Computed values

## P42/nmc tetragonal Hf0.5Zr0.5O2, Tm on 18.8% of cation sites, compensating O vacancies on 4.69% of O sites, relaxed lattice parameters and positions (zero stress), one Hf13Zr13Tm6O61 SQS, no configurational averaging
r²SCAN+rVV10 results
remark: nearer to cubic than to tetragonal
mean qB(Tm): 2.22 e
mean qB(Hf): 2.73 e
mean qB(Zr): 2.70 e
mean qB(O): -1.37 e